Simulation summary

According to hybrid DFT (HSE06), the (11-20) trigonal InB3N4 surface in P3m1, no. 156 (5.5 Å film) has a shortest interatomic distance of 1.413 Å.

At the DFT (r2SCAN) level, Ca2Cu2Sn in C2/c shows a shortest interatomic distance of 2.450 Å.

According to DFT (PBEsol), monoclinic CoTi2S4 in C2/m, no. 12 has a shortest interatomic distance of 2.265 Å.

At the hybrid DFT (HSE06) level, monoclinic CsNaZnS2 in C2/c, no. 15 shows a shortest interatomic distance of 2.371 Å.

At the DFT (r2SCAN) level, monoclinic Mg2TaN3 in C2/m, no. 12 shows a shortest interatomic distance of 2.091 Å.

According to DFT (r2SCAN), monoclinic La3PtCu in C2/m, no. 12 has a shortest interatomic distance of 2.518 Å.

According to hybrid DFT (HSE06), Cd3SSeTe in Cc has a shortest interatomic distance of 2.548 Å.

At the hybrid DFT (HSE06) level, monoclinic Y4N2STe2 in C2/m, no. 12 shows a shortest interatomic distance of 2.130 Å.